Cd2Cu4Zn (R-3) by r2SCAN -> bulk modulus 113 GPa